Crystal & Symmetry & Method & Result \\
\hline
Na$_2$CdSnSe$_2$S$_2$ & C2, #5 & GGA-PBEsol & average ε$_∞$ 5.096; direction-averaged n(0) 2.257 \\
MgCdZn$_2$O$_4$ & I-42m, #121 & GGA-PBEsol & CBM effective mass 0.17 m₀ \\